First-principles data

wurtzite ZnO (space group P63mc), Cu on Zn's site next to Si on Zn's site, charge +1, C1 symmetry, local vibrational mode: the 6th highest of 6, mostly of atoms other than the defect's Si, in a phonon gap by DFT-r2SCAN (remark: its lab check passed, but had no case like this) => isotope shift of the harmonic wavenumber (³⁰Si in place of ²⁸Si at the defect's Si) -0.7 cm-1
aluminum nitride, complex formed by a Zr-for-Al substitution and interstitial N (Zr_Al–Nᵢ), charge 0, Cs symmetry, local vibrational mode: the only one by DFT-r2SCAN => isotope shift of the harmonic wavenumber (¹⁵N in place of ¹⁴N at the defect's N) -16.3 cm-1, isotope shift of the harmonic wavenumber (¹⁵N in place of ¹⁴N at an N 1.48 Å from the defect's N) -16.9 cm-1
cubic yttria (space group Ia3̄), complex formed by an O vacancy defect and a H interstitial defect (v_O–Hᵢ), charge -1, C1 symmetry, local vibrational mode: the 2nd highest of 3 by DFT-r2SCAN => isotope shift of the harmonic wavenumber (D in place of the defect's H) -315.8 cm-1, harmonic H/D wavenumber ratio (D in place of the defect's H) 1.391
hexagonal La2O3 (space group P-3m1), C on La's site, charge +1, at a 4-fold site of O, 4-fold site of O and a 4-fold site of O, C1 symmetry, local vibrational mode: the 4th highest of 6 by DFT-r2SCAN (remark: its lab check passed, but had no case like this; the structure may be metastable in r2SCAN) => isotope shift of the harmonic wavenumber (¹³C in place of ¹²C at the defect's C) -25.8 cm-1
gallium(III) nitride, complex formed by a B-for-Ga substitution and a Mn-for-Ga substitution (BGa–MnGa), charge +1, C1 symmetry, local vibrational mode: the 7th highest of 10, mostly of atoms other than the defect's B, in a phonon gap by DFT-r2SCAN (remark: its lab check passed, but had no case like this) => isotope shift of the harmonic wavenumber (¹⁰B in place of ¹¹B at the defect's B) 1.2 cm-1, isotope shift of the harmonic wavenumber (¹⁵N in place of ¹⁴N at a nearby N) -5.8 cm-1
bixbyite indium(III) oxide (space group Ia3̄), complex formed by a W-for-In substitution and interstitial O (W_In–Oᵢ), charge +1, C1 symmetry, local vibrational mode: the 4th highest of 5, mostly of atoms other than the defect's O by DFT-r2SCAN (remark: its lab check passed, but had no case like this) => isotope shift of the harmonic wavenumber (¹⁸O in place of ¹⁶O at the defect's O) -3.0 cm-1
HfO2 (space group Pca21), Si on Hf's site, charge -1, C1 symmetry, local vibrational mode: the only one, mainly a stretch of O-Si by DFT-r2SCAN (remark: its lab check passed, but had no case like this; may lie within the host's longitudinal optical band) => isotope shift of the harmonic wavenumber (³⁰Si in place of ²⁸Si at the defect's Si) -5.1 cm-1, isotope shift of the harmonic wavenumber (¹⁸O in place of ¹⁶O at an O 1.68 Å from the defect's Si) -27.0 cm-1
zirconium orthosilicate (space group I4₁/amd), complex formed by an O vacancy defect and a H interstitial defect (v_O–Hᵢ), charge -2, C1 symmetry, local vibrational mode: the only one, mainly a stretch of Zr-H by DFT-r2SCAN => isotope shift of the harmonic wavenumber (D in place of the defect's H) -476.2 cm-1, harmonic H/D wavenumber ratio (D in place of the defect's H) 1.402
2H-tungsten disulphide, complex formed by a C-for-S substitution and a C-for-S substitution (CS–CS), 2H polytype, at the measured lattice, charge -1, D3h symmetry, local vibrational mode: the 2nd highest of 5, shared by the defect's C and C, 2-fold degenerate by DFT-r2SCAN => isotope shift of the harmonic wavenumber (¹³C in place of ¹²C at both of the defect's C) -26.9 cm-1
rutile titania (space group P4₂/mnm), complex formed by a Ti vacancy defect and a H interstitial defect (v_Ti–Hᵢ), charge -3, Cs symmetry, local vibrational mode: the highest of 2, mainly a stretch of O-H by DFT-r2SCAN (remark: the perfect host has unstable modes in r2SCAN) => isotope shift of the harmonic wavenumber (D in place of the defect's H) -981.9 cm-1, harmonic H/D wavenumber ratio (D in place of the defect's H) 1.374, isotope shift of the harmonic wavenumber (¹⁸O in place of ¹⁶O at an O 0.97 Å from the defect's H) -11.6 cm-1
indium(III) phosphide, O interstitial defect (Oᵢ), charge 0, C1 but nearly Cs symmetry, local vibrational mode: the highest of 5 found about its light atoms, mainly a stretch of P-O by DFT-r2SCAN (remark: the defect has a further local mode, which wasn't calculated) => isotope shift of the harmonic wavenumber (¹⁸O in place of ¹⁶O at the defect's O) -40.3 cm-1
cubic Sc2O3 (space group Ia-3), N on O's site next to a vacancy of Sc, charge +1, C1 symmetry, local vibrational mode: the 2nd highest of 2, an asymmetric O-N-O stretch by DFT-r2SCAN (remark: its lab check passed, but had no case like this) => isotope shift of the harmonic wavenumber (¹⁵N in place of ¹⁴N at the defect's N) -15.7 cm-1